When substitutional Ta (Fe site) at the 1/2⟨111⟩ dislocation of screw character in Fe (iron) [Im-3m] (1/2⟨111⟩ dislocation, line along ⟨111⟩, one defect every 7.4 Å along the dislocation) is calculated with RPBE, the d_NN(Ta) at the dislocation core is 2.52 Å, the Loewdin partial charge of the tantalum atom at the dislocation core is -0.20 e, the distance r from the core center, most stable site is 5.1 Å and the excess Voronoi cell volume at its preferred segregation site in the solute-free core is 1.8 %.